Simulation summary

[r2SCAN meta-GGA] alpha-quartz SiO2 (space group P3221, #154), boron interstitial (B_i), net spin 0 μB at charge +1 and 1 μB at charge 0, in a metastable form at charge 0 (remark: one charge is never the lowest (negative U); this method missed its lab check): (1+/0) level relative to the valence band maximum = 5.70 eV, (1+/0) level's depth below the conduction band minimum = 0.90 eV
[r2SCAN on HSE06 geometries] monoclinic HfO2 (space group P21/c, #14), sulfur-fluorine pair (S_O–F_i), charge 0, spin 1/2, on the O site with 3 Hf at a mean 2.08 Å, about C1 symmetry, nucleus: O with 3 Hf at 2.11 to 2.14 Å and 1 S at 2.24 Å, 2.24 Å from the atom with the most spin (remark: this charge is never the stable one): CQ(¹⁷O) = -2.83 MHz, net unpaired spin inside the atomic Voronoi polyhedron = 0.250 electrons